First-principles data

According to MS-PBEl, Sr8BiSb3O2 [Amm2, No. 38] (remark: doubtful: it includes the strain energy of another functional's geometry) has a Sr4Bi2O–Sr4Sb2O mixing energy (I4/mmm endmembers as reference) of -1.336 meV per atom.